Calculated properties

1. Mg2NiAl (C2/m): r²SCAN net magnetic moment 0.00 μB/atom
2. Li2CdSiO4 (Pmn2_1): r²SCAN net magnetic moment 0.00 μB/atom
3. NaNi3F12 (P-1): r2SCAN+U net magnetic moment 0.06 μB/atom
4. Na4AuTlSn3 (Cc): PBE net magnetic moment 0.00 μB/atom
5. Li3B2O4F (Ibam): r²SCAN net magnetic moment 0.00 μB/atom
6. PdBi (I4_1/amd): r²SCAN net magnetic moment 0.00 μB/atom
7. Rb2Hg3S4 (Ibam): r2SCAN+rVV10 net magnetic moment 0.00 μB/atom
8. Rb2AuRhCl6 (Fm-3m): r²SCAN net magnetic moment 0.00 μB/atom
9. Zr4RuRh (I422): r²SCAN net magnetic moment 0.00 μB/atom
10. reidite (zirconium orthosilicate) (I4_1/a): PBE0 net magnetic moment 0.00 μB/atom
11. Fe(OH)Cl (Cmc2_1): r2SCAN+U+rVV10 net magnetic moment 0.00 μB/atom
12. CuCrF6 (P2/c): r2SCAN+U net magnetic moment 0.00 μB/atom
13. LiSbS2 (Pnma): r2SCAN+D4 net magnetic moment 0.00 μB/atom
14. Cs12S5F2 (Cmmm): PBE net magnetic moment 0.00 μB/atom
15. Cs2Li5Zn2Cl11 (R3): r²SCAN net magnetic moment 0.00 μB/atom
16. Cs2PaUO6 (Fm-3m): HSE06 net magnetic moment 0.10 μB/atom
17. Ba8Co6Nb2O23 (P1): r2SCAN+U net magnetic moment 0.26 μB/atom
18. Mn2NiPd (I4/mmm): r²SCAN net magnetic moment 0.00 μB/atom
19. Cu6ZrWS8 (F-43m): r²SCAN net magnetic moment 0.00 μB/atom
20. ScPt2Al4 (P4/mmm): PBE net magnetic moment 0.00 μB/atom
21. Pb29O50 (C2/m): r2SCAN+rVV10 net magnetic moment 0.00 μB/atom
22. TiOF2 (titanium oxydifluoride) (Amm2): r2SCAN+U net magnetic moment 0.00 μB/atom
23. NiRh2Sn2 (P-6m2): r²SCAN net magnetic moment 0.00 μB/atom
24. Mg2Ni3Bi (P6_3/mmc): r²SCAN net magnetic moment 0.00 μB/atom
25. MnZrNb2O8 (P2): r2SCAN+U net magnetic moment 0.00 μB/atom
26. Cs3CuO3 (R3): PBE net magnetic moment 0.29 μB/atom
27. HgPdF6 (R-3m): LDA net magnetic moment 0.00 μB/atom
28. Ba3In2S5Cl2 (Amm2): r2SCAN+rVV10 net magnetic moment 0.00 μB/atom
29. Ba3Pd2O4Br2 (I4/mmm): HSE06 net magnetic moment 0.00 μB/atom
30. GeF3 (Fm-3m): HSE06 net magnetic moment 0.00 μB/atom
31. LaEuHf2N4 (R-3m): r²SCAN net magnetic moment 0.00 μB/atom
32. LaGdAu (I4mm): r²SCAN net magnetic moment 2.90 μB/atom